[GGA-PBEsol] AuTlO2 (space group I-42d): density ρ = 11.85 g/cm³, density of states at the Fermi level = 0.32 per eV per atom
[r2SCAN+rVV10] TlRbCl2 (space group Fm-3m): net spin moment = 0.00 μ_B/atom